r2SCAN meta-GGA predicts that Zr substituting for Ta in TiTaSn4 [I4/mcm] (1 in 4) has an energy of substitution of -0.61 eV.
optPBE-vdW predicts that the point defect Ru_{Al} (site 2 of 2) in D022 TiAl₃ [#139] (1-in-27 replacement) (remark: doubtful: it includes the strain energy of another functional's geometry) has an energy of substitution of 0.33 eV.